[r2SCAN meta-GGA] SrSi2 in P4_132, (001) surface plane, 6.5 Å thick layer: mean distance to the nearest neighbour = 2.625 Å, distance between the film's outermost nuclei = 5.188 Å, shortest distance between two atoms = 2.335 Å
[r2SCAN meta-GGA] NbMo2 in P-3m1, (10-10) surface, 11.6 Å film: mean distance to the nearest neighbour = 2.630 Å, distance between the film's outermost nuclei = 9.993 Å, shortest distance between two atoms = 2.518 Å
[DFT (PBEsol)] YNi2B2C in I4/mmm, (100) surface, 5.3 Å film: mean distance to the nearest neighbour = 1.819 Å, distance between the film's outermost nuclei = 3.713 Å, shortest distance between two atoms = 1.451 Å
[r2SCAN meta-GGA] SnS2 in Fd-3m, (001) surface plane, 7.8 Å thick layer: mean distance to the nearest neighbour = 2.516 Å, distance between the film's outermost nuclei = 5.688 Å, shortest distance between two atoms = 2.466 Å
[DFT (PBEsol)] RhCo2, (001) film, about 12 Å thick ({110} on the underlying cubic axes), with Ru for the outermost Co: mean distance to the nearest neighbour = 2.496 Å, height between the outermost atoms = 10.16 Å, distance from a replaced site to the nearest atom of the rest of the film = 2.507 Å
[DFT (PBE)] rock salt HfN in Fm-3m, (001) surface plane, 4.5 Å thick layer: mean distance to the nearest neighbour = 2.236 Å, distance between the film's outermost nuclei = 2.357 Å, shortest distance between two atoms = 2.236 Å
[PBE+D3(BJ)] ZnWO4 in C2/c, sheet, 1 layer: mean distance to the nearest neighbour = 1.856 Å, height between the outermost atoms = 4.463 Å, lattice constant a = 4.796 Å, lattice constant b = 4.832 Å
[rVV10] PbGeSi6C6Sn2 in Pm, nanosheet, 1-layer-thick film: mean distance to the nearest neighbour = 2.026 Å, height between the outermost atoms = 11.40 Å, lattice constant a = 3.250 Å, lattice constant b = 5.394 Å
[DFT (PBE)] In2Sb2SeTe5 in Cm, (010) surface, 4.3 Å film: mean distance to the nearest neighbour = 2.741 Å, distance between the film's outermost nuclei = 5.174 Å, shortest distance between two atoms = 2.582 Å
[DFT (PBEsol)] Ga5As4Sb in R3m, (11-20) surface plane, 4.1 Å thick layer: mean distance to the nearest neighbour = 2.423 Å, distance between the film's outermost nuclei = 3.004 Å, shortest distance between two atoms = 2.396 Å
[DFT (PBEsol)] β-Co, (111) surface plane, 10.0 Å thick layer: mean distance to the nearest neighbour = 2.413 Å, distance between the film's outermost nuclei = 7.934 Å, shortest distance between two atoms = 2.405 Å
[PBE+D3(BJ)] Mg2SnBr6 in C2/m, sheet, 1 layer: mean distance to the nearest neighbour = 2.717 Å, height between the outermost atoms = 3.333 Å, lattice constant a = 3.925 Å, lattice constant b = 21.08 Å